DFT results

DFT-PBE predicts that B$_{5}$N$_{2}$P$_{3}$ (space group Imm2) has a distance from boron to the furthest atom in its first coordination sphere of 1.945 Å.
PET-OMat-S (machine-learned potential) gives CaCu5-type YCu$_{5}$ (-1.5% biaxial strain in the (0001) plane, other dimensions held) an E$_{strain}$ of 5.261 meV/atom and a mean biaxial stress (tension positive) of -3.931 GPa.
PET-OMat-S (machine-learned potential) predicts that Zr$_{6}$MnTe$_{2}$ (space group P-62m) (+3% biaxial strain in the (10-10) plane) has an average volume per atom of 22.0 Å^3/atom.
DFT-r2SCAN predicts that CrTi$_{6}$C$_{4}$Si (space group P-6m2) has a net spin moment of 0.19 μ_B/atom.